Computed values

monoclinic SrYBS4 in No. 11 by r²SCAN shifted to the HSE06 gap → principal refractive index at 589 nm (axis inclined 47° to c) 2.40, n (E ∥ b, λ = 589 nm) 2.42, index of refraction at 29° to the a-axis for a wavelength of 589 nm 2.46
monoclinic Cm(CN2)Cl in No. 11 by r²SCAN shifted to the HSE06 gap → principal refractive index at 589 nm (axis inclined 20° to c) 1.99, n (E ∥ b, λ = 589 nm) 2.01, index of refraction at 10° to the a-axis for a wavelength of 589 nm 2.44
orthorhombic CH4FrN3 in No. 62 by r²SCAN+rVV10 shifted to the HSE06 gap → real part of the refractive index for E ∥ a at 589 nm 1.77, n (E ∥ b, λ = 589 nm) 1.90, refractive index n in the crystallographic c direction at λ = 589 nm 1.76
tetragonal KMgH2F in No. 123 by r²SCAN shifted to the HSE06 gap → n_⊥c (λ = 589 nm) 1.68, refractive index n in the crystallographic c direction at λ = 589 nm 1.59
monoclinic Tl5BiS4 in No. 12 by r²SCAN+rVV10 shifted to the HSE06 gap → principal refractive index at 589 nm (axis inclined 34° to c) 4.15, n (E ∥ b, λ = 589 nm) 4.36, index of refraction at 56° to the a-axis for a wavelength of 589 nm 4.46
monoclinic CsTiBr4 in No. 15 by r²SCAN+U+rVV10 shifted to the HSE06 gap → n (E ∥ b, λ = 589 nm) 1.80, refractive index n in the crystallographic c direction at λ = 589 nm 1.87, refractive index at 589 nm normal to the bc plane 1.99
triclinic C13H22O4 in No. 2 by r²SCAN+rVV10 shifted to the HSE06 gap → refractive index at 589 nm in a direction 25° from the b axis 1.57, index of refraction at 36° to the a-axis for a wavelength of 589 nm 1.58, principal refractive index at 589 nm (axis inclined 36° to c) 1.59
C8H32N4O16P4 in P-1 by r²SCAN+rVV10 shifted to the HSE06 gap → principal refractive index at 589 nm (axis inclined 29° to c) 1.54, refractive index at 589 nm in a direction 15° from the b axis 1.55, index of refraction at 40° to the a-axis for a wavelength of 589 nm 1.56
triclinic BaAg2SiSeS3 in No. 1 by r²SCAN shifted to the HSE06 gap → index of refraction at 42° to the a-axis for a wavelength of 589 nm 2.45, refractive index at 589 nm in a direction 49° from the b axis 2.57, principal refractive index at 589 nm (axis inclined 56° to c) 2.59
tetragonal La2Cu2O2SeS in No. 99 by r²SCAN shifted to the HSE06 gap → n_⊥c (λ = 589 nm) 2.71, refractive index n in the crystallographic c direction at λ = 589 nm 2.57
trigonal RaPtPoO6 in No. 149 by r²SCAN shifted to the HSE06 gap → n_⊥c (λ = 589 nm) 2.64, refractive index n in the crystallographic c direction at λ = 589 nm 2.12
Na3Li3MnI8 in R-3m by r²SCAN+U+rVV10 shifted to the HSE06 gap → n_⊥c (λ = 589 nm) 2.00, refractive index n in the crystallographic c direction at λ = 589 nm 1.99
orthorhombic Ag5BiS4 in No. 59 by r²SCAN shifted to the HSE06 gap → real part of the refractive index for E ∥ a at 589 nm 3.58, n (E ∥ b, λ = 589 nm) 3.66, refractive index n in the crystallographic c direction at λ = 589 nm 3.18
h-tungsten trioxide in No. 191 by r²SCAN shifted to the HSE06 gap → n_⊥c (λ = 589 nm) 2.63, refractive index n in the crystallographic c direction at λ = 589 nm 2.79; vs experimental value: WO3 (P21/c): refractive index 2.5 (single crystal, 298 K, mean of principal indices, modified Chaulnes method)
monoclinic TlCr2V3S8 in No. 8 by r²SCAN shifted to the HSE06 gap → n (E ∥ b, λ = 589 nm) 2.97, refractive index at 589 nm normal to the ab plane 3.54, real part of the refractive index for E ∥ a at 589 nm 4.23
Ca3N2 in R-3c by r²SCAN shifted to the HSE06 gap → n_⊥c (λ = 589 nm) 2.54, refractive index n in the crystallographic c direction at λ = 589 nm 3.02
trigonal LaCu2InO4 in No. 164 by r²SCAN shifted to the HSE06 gap → n_⊥c (λ = 589 nm) 2.26, refractive index n in the crystallographic c direction at λ = 589 nm 2.06
β-calcium borohydride in No. 84 by r²SCAN shifted to the HSE06 gap → n_⊥c (λ = 589 nm) 1.67, refractive index n in the crystallographic c direction at λ = 589 nm 1.68
rhombohedral LiYS2 in No. 166 by r²SCAN shifted to the HSE06 gap → n_⊥c (λ = 589 nm) 2.44, refractive index n in the crystallographic c direction at λ = 589 nm 2.34
tetragonal Nd2Zr2O5S2 in No. 139 by r²SCAN shifted to the HSE06 gap → n_⊥c (λ = 589 nm) 2.28, refractive index n in the crystallographic c direction at λ = 589 nm 2.27
orthorhombic BaEr2Se4 in No. 62 by r²SCAN+rVV10 shifted to the HSE06 gap → real part of the refractive index for E ∥ a at 589 nm 2.62, n (E ∥ b, λ = 589 nm) 2.69, refractive index n in the crystallographic c direction at λ = 589 nm 2.67
Tl2MnAuBr6 in P1 by r²SCAN+U+rVV10 shifted to the HSE06 gap → index of refraction at 30° to the a-axis for a wavelength of 589 nm 1.71, refractive index at 589 nm in a direction 36° from the b axis 2.02, principal refractive index at 589 nm (axis inclined 49° to c) 2.20
rhombohedral AgRhSe2 in No. 166 by r²SCAN shifted to the HSE06 gap → n_⊥c (λ = 589 nm) 4.45, refractive index n in the crystallographic c direction at λ = 589 nm 4.48
AlAs3O9 in Cc by r²SCAN shifted to the HSE06 gap → n (E ∥ b, λ = 589 nm) 1.72, index of refraction at 59° to the a-axis for a wavelength of 589 nm 1.74, principal refractive index at 589 nm (axis inclined 22° to c) 1.75
LaPrO2Te in I4mm by r²SCAN shifted to the HSE06 gap → n_⊥c (λ = 589 nm) 2.71, refractive index n in the crystallographic c direction at λ = 589 nm 2.47
tetragonal Sr2Co2O5 in No. 123 by r²SCAN+U shifted to the HSE06 gap → n_⊥c (λ = 589 nm) 2.41, refractive index n in the crystallographic c direction at λ = 589 nm 2.36
orthorhombic Rb2ZnGeS4 in No. 70 by r²SCAN+rVV10 shifted to the HSE06 gap → real part of the refractive index for E ∥ a at 589 nm 2.13, n (E ∥ b, λ = 589 nm) 2.01, refractive index n in the crystallographic c direction at λ = 589 nm 2.03
rhombohedral FrRbAt2 in No. 166 by r²SCAN+rVV10 shifted to the HSE06 gap → n_⊥c (λ = 589 nm) 1.84, refractive index n in the crystallographic c direction at λ = 589 nm 1.85
ReBr4 in C2/m by r²SCAN+rVV10 shifted to the HSE06 gap → refractive index at 589 nm normal to the bc plane 2.59, refractive index n in the crystallographic c direction at λ = 589 nm 4.37, n (E ∥ b, λ = 589 nm) 5.66
tetragonal Al2Sn(BO3)2F2 in No. 141 by r²SCAN shifted to the HSE06 gap → n_⊥c (λ = 589 nm) 1.62, refractive index n in the crystallographic c direction at λ = 589 nm 1.61
MgGaAlTe2Se2 in C2 by r²SCAN+rVV10 shifted to the HSE06 gap → index of refraction at 14° to the a-axis for a wavelength of 589 nm 2.71, n (E ∥ b, λ = 589 nm) 2.75, principal refractive index at 589 nm (axis inclined 29° to c) 2.77
monoclinic K2NbI2Br4 in No. 12 by r²SCAN+rVV10 shifted to the HSE06 gap → n (E ∥ b, λ = 589 nm) 2.09, principal refractive index at 589 nm (axis inclined 18° to c) 2.27, index of refraction at 60° to the a-axis for a wavelength of 589 nm 2.42